DFT results

HSE06 gives Bi₂TeS₂ (R3m) a calculated minimum direct band gap of 1.21 eV.
HSE06 predicts that PbSn₅N₈ (F-43m) has a calculated minimum direct band gap of 1.05 eV, a density ρ of 8.12 g/cm3 and an E_hull (compound itself excluded from the hull) of 365 meV per atom.